Y2CoNi3As4 (C222)
functional: r2SCAN meta-GGA
density of states within about 0.4 eV of the Fermi level: 0.331 states/eV per atom
spin polarisation near the Fermi level: 4.84 %
largest spin moment on one atom: 1.394 μB

Ga$_5$N$_3$Se$_3$ (Pmm2)
functional: MS2
density of states within about 0.4 eV of the Fermi level: 0.061 states/eV per atom

Fe2P-type GePt$_2$ (P$\bar{6}$2m), substitutional Pd impurity at the Pt site (PdPt) (10-fold site), 16.7% Pd substitution
functional: DFT-LDA
remark: doubtful
density of states within about 0.4 eV of the Fermi level: 0.261 states/eV per atom

A15 CoV$_3$, substitutional Cr impurity at the vanadium site (Cr$_{\mathrm{V}}$), 1 out of 24
functional: HSE06 hybrid DFT
density of states within about 0.4 eV of the Fermi level: 0.590 states/eV per atom

PdRhSc$_2$ (Immm)
functional: BEEF-vdW
density of states within about 0.4 eV of the Fermi level: 0.650 states/eV per atom

NiSi$_4$Ti (C2/m), neutral Si vacancy (VSi) (next to 4 Ni and 6 Si), 36-atom simulation cell
functional: r2SCAN meta-GGA
density of states within about 0.4 eV of the Fermi level: 0.327 states/eV per atom

F$_{18}$NbTa$_2$Zn$_3$ (Immm)
functional: DFT (PBEsol)
remark: doubtful: the average over energy may be far from the value at the Fermi level itself, and can even change the other way
density of states within about 0.4 eV of the Fermi level: 1.014 states/eV per atom

Sc2HfN3 (P-3m1), neutral Sc vacancy, 24-atom cell
functional: HISS
density of states within about 0.4 eV of the Fermi level: 0.092 states/eV per atom